First-principles data

GaAl3N3As (P3m1), -0.8% biaxial strain in the (0001) plane by HSE06 -> computed bandgap 0.00 eV
MgSeS (Cm) by HSE06 -> computed bandgap 1.31 eV
ScRhCu$_4$ (F$\bar{4}$3m), on the lattice of TiRhCu4 by LDA -> computed bandgap 0.00 eV
Mg3ZnS2Te2 (Pmm2) by evGW0@r²SCAN -> computed bandgap 3.46 eV
SrCuBiTe3 (P21/m), on the lattice of BaCuBiTe3 by HSE06 -> computed bandgap 1.22 eV
Mg5TaO6 (C2/m) by HSE06 (remark: doubtful: a missing or small moment may come from starting with too little spin, or none) -> computed bandgap 0.00 eV
ferroelectric LN by optPBE-vdW -> computed bandgap 3.49 eV; vs experiment: band gap = 4.0 eV (approximate)
TiGe (Cmcm), on the lattice of ZrGe by r²SCAN+SOC -> computed bandgap 0.00 eV
ordered Zr$_{0.5}$Ti$_{0.5}$VO$_4$ (P1) by HISS -> computed bandgap 3.49 eV
PbCd$_3$Se$_2$Te$_2$ (Amm2) by DD-RSH-CAM -> computed bandgap 1.67 eV
Rb4SSe (P4/mmm) by evGW@r²SCAN -> computed bandgap 4.16 eV
Co2ZnGe2 (P-3m1) by vdW-DF-C09 -> computed bandgap 0.00 eV
LiCuGa$_2$Se$_4$ (I$\bar{4}$2m), +1% uniaxial strain along [100] by HSE06 -> computed bandgap 1.57 eV
BaZnSi2N4 (I-4) by HSE06 -> computed bandgap 1.85 eV
CsInSe (Cmcm) by HSE06 -> computed bandgap 0.18 eV
Be$_3$Hg$_3$S$_4$Se$_2$ (P3m1) by vdW-DF3-opt2 -> computed bandgap 0.00 eV